Calculated properties

[HSEsol] KLiCd3S4 [R3m]: formation energy per atom = -0.98 eV per atom
[HSE06+D3] tetragonal BiOI [P4/nmm]: formation energy per atom = -1.00 eV per atom
[DFT (r2SCAN)] MnNbNi₂Sb₂ [P4̄m2]: formation energy per atom = -0.31 eV per atom
[r²SCAN+rVV10] AgScTe₆Ti₂ [P3̄1m]: formation energy per atom = -0.85 eV per atom
[DFT (PBE)] KLuO₂ [R3̄m]: formation energy per atom = -2.73 eV per atom
[DFT (r2SCAN)] H₄Li₇P [I4/mmm]: formation energy per atom = -0.54 eV per atom
[DFT (PBE)] CsScO2 [P63mc]: formation energy per atom = -2.68 eV per atom
[DFT (PBE)] CaHg₂ [Fd3̄m]: formation energy per atom = -0.33 eV per atom [measured: CaHg2 (phase not stated): formation enthalpy -169 kJ/mol (298 K, Knudsen effusion mass spectrometry)]
[DFT (r2SCAN)] Na8Fe3S8 [C2]: formation energy per atom = -1.09 eV per atom
[r²SCAN+U] Mn₁₉O₂₀Pb [P1]: formation energy per atom = -1.91 eV per atom
[DFT (r2SCAN)] cubic BaFeO₃ [Pm3̄m]: formation energy per atom = -2.19 eV per atom
[DFT (r2SCAN)] RhCu2 [P4/nmm]: formation energy per atom = 0.03 eV per atom
[r²SCAN+rVV10] CaTiFe3P3 [P4/nmm], no spin: formation energy per atom = -0.75 eV per atom
[r²SCAN+rVV10] Li3ZnInSi2 [R3m]: formation energy per atom = -0.24 eV per atom
[r²SCAN+U] FeMnO₃ [Cc]: formation energy per atom = -1.83 eV per atom
[DFT (r2SCAN)] V2W15P3 [Amm2]: formation energy per atom = -0.19 eV per atom